ScAgZn4 (P6/mmm)
functional: DFT (r2SCAN)
reflectivity (450 nm): 52 %
reflectivity (550 nm): 54 %
reflectivity (633 nm): 59 %
reflectivity (650 nm): 60 %

Zn$_2$Ir$_4$HfMg (P4/mmm, tetragonal)
functional: DFT (r2SCAN)
reflectivity (450 nm): 48 %
reflectivity (550 nm): 55 %
reflectivity (633 nm): 48 %
reflectivity (650 nm): 47 %

Al$_2$Ni$_9$Zr (P4/mmm, tetragonal)
functional: DFT (r2SCAN)
reflectivity (450 nm): 56 %
reflectivity (550 nm): 63 %
reflectivity (633 nm): 67 %
reflectivity (650 nm): 67 %

Ca2RhAu3Ga4 (P-4m2)
functional: DFT (r2SCAN)
reflectivity (450 nm): 54 %
reflectivity (550 nm): 66 %
reflectivity (633 nm): 68 %
reflectivity (650 nm): 68 %